Simulation summary

According to DFT-PBEsol, Sn₃S₂Se [#164] (using the Cd₃S₂Se cell parameters) has a Hill shear modulus of 27.53 GPa, a VRH Young's modulus of 76.53 GPa, a C11 of 160.4 GPa, a C12 of 72.52 GPa, a C13 of 114.7 GPa and a C33 of 117.8 GPa.
According to DFT-r2SCAN, VTaSe₄ [#187] (-0.8% (0001) biaxial strain) has a magnetization M of 0.15 μB per atom.
At the DFT-PBEsol level, ZrS₂ [#29] shows a cell volume per atom of 19.4 Å³/atom.
According to DFT-HSE06, Al2O2Se [I4/mmm] has a calculated band-gap energy of 0.00 eV.